Computed values

compound	space group	lab value	theory	formation energy [eV/atom]
RuCuO3	Pmmm, no. 47	-	r2SCAN+rVV10	-0.8
Hf2ZrAlC4	Pmmm, no. 47	-	vdW-DF2	-0.6
In3Y2SbTe6	Cm	-	DFT (r2SCAN)	-0.8
SrRhSi	P4/nmm	-	optPBE-vdW	-0.8
Hf3ZrS8	P2/m, no. 10	-	hybrid DFT (HSE06)	-1.6
CaF2	Pnma	CaF2 (Fm-3m): formation enthalpy = -291.5 kcal/mol (298 K)	DFT (r2SCAN)	-4.2
GaAlS3	R32, no. 155	-	r2SCAN+D3(BJ)	-1.0
TaMo2N	Cmmm, no. 65	-	MS1	-0.2
Ta3Ti2W	Cmmm, no. 65	-	PET-MAD-S 1.6 (machine-learned potential)	0.0
LaIrNi	P-6m2	-	DFT (r2SCAN)	-0.5
Na2Fe2OTe2	I4/mmm, no. 139	-	hybrid DFT (HSE06)	-1.0
BaSrNBr	R3m, no. 160	-	DFT (PBEsol)	-1.4